crystal  symmetry  functional  remark  result
AlInSc3N5  No. 44  r2SCAN  -  hole effective mass (harmonic mean over directions) 0.479 m0
CaSc2O4  P21/m  LMBJ  doubtful  hole effective mass (harmonic mean over directions) 1.520 m0
Sn2CdBeP4  No. 82  PBEsol  -  hole effective mass (harmonic mean over directions) 0.176 m0; VRH shear modulus G 38.65 GPa; VRH Young's modulus 98.23 GPa; single-crystal elastic constant C11 104.4 GPa; single-crystal elastic constant C12 53.95 GPa
In5PSb4  I-4  r2SCAN+rVV10  doubtful: the gap is so narrow that the bands may be inverted  hole effective mass (harmonic mean over directions) 0.048 m0
KMgZnBO3Cl2  R3  PBEsol  -  hole effective mass (harmonic mean over directions) 2.709 m0; VRH shear modulus G 13.97 GPa; VRH Young's modulus 36.44 GPa; maximum phonon frequency at Γ (simulation cell) 1260 cm⁻¹; energy of mixing ΔE_mix (reference states: KZn2BO3Cl2 and KMg2BO3Cl2, both in space group R32) -1.817 meV/atom; ν_VRH 0.305
SnHg2SiP4  No. 82  N12  -  hole effective mass (harmonic mean over directions) 0.207 m0
SrYAgSe3  Cmcm  PBEsol  -  hole effective mass (harmonic mean over directions) 0.361 m0; VRH shear modulus G 16.49 GPa; VRH Young's modulus 44.61 GPa; ν_VRH 0.352; longitudinal acoustic velocity (polycrystalline average) 3.518 km/s
KSbF6  No. 148  MS-B86bl  -  hole effective mass (harmonic mean over directions) 4.948 m0
SrKSb  No. 129  r2SCAN  doubtful  hole effective mass (harmonic mean over directions) 1.030 m0
Rb2BiOF5  I4mm  PBEsol  doubtful: two programs disagree under PBEsol  hole effective mass (harmonic mean over directions) 4.356 m0
MnScCsCl6  No. 149  r2SCAN+rVV10  doubtful  hole effective mass (harmonic mean over directions) 5.020 m0
Cs2SiGeH6  No. 6  mBJ  -  hole effective mass (harmonic mean over directions) 1.528 m0
ordered Mg0.25Zn0.75Se  No. 156  GLLB-SC  -  hole effective mass (harmonic mean over directions) 0.371 m0
BiLaLi2Te4  No. 10  SCAN  -  hole effective mass (harmonic mean over directions) 0.273 m0
Al2Ga2BN5  No. 160  PBEsol  -  hole effective mass (harmonic mean over directions) 0.634 m0
YFrO2  No. 194  r2SCAN  -  hole effective mass (harmonic mean over directions) 0.924 m0
PdSrO3  No. 182  SG4  -  hole effective mass (harmonic mean over directions) 2.518 m0; VRH shear modulus G 41.58 GPa; VRH Young's modulus 109.1 GPa; single-crystal elastic constant C11 124.4 GPa; single-crystal elastic constant C12 68.81 GPa
BaWS4  I41/a  PBEsol  -  hole effective mass (harmonic mean over directions) 1.227 m0
TaNb2N5  Cmc21  HSE06  -  hole effective mass (harmonic mean over directions) 0.552 m0; maximum phonon frequency at Γ (simulation cell) 875.9 cm⁻¹; energy of mixing ΔE_mix (reference states: Ta3N5 and Nb3N5, both in space group Cmcm) 2.926 meV/atom
PbZnSr2S4  No. 10  r2SCAN  -  hole effective mass (harmonic mean over directions) 0.672 m0
HgHf2I2Br2  No. 12  LDA  -  hole effective mass (harmonic mean over directions) 0.792 m0
AlBiSb2S6  No. 160  LDA  doubtful: the gap is so narrow that the bands may be inverted  hole effective mass (harmonic mean over directions) 0.246 m0
Sc4ZnAs4S  No. 160  r2SCAN+rVV10  -  hole effective mass (harmonic mean over directions) 2.100 m0
Na2Be2AsP  Imma  PBEsol  -  hole effective mass (harmonic mean over directions) 0.317 m0; VRH shear modulus G 34.84 GPa; VRH Young's modulus 84.56 GPa; maximum phonon frequency at Γ (simulation cell) 568.9 cm⁻¹; energy of mixing ΔE_mix (reference states: NaBeP and NaBeAs, both in space group P4/nmm) 1.074 meV/atom; ν_VRH 0.213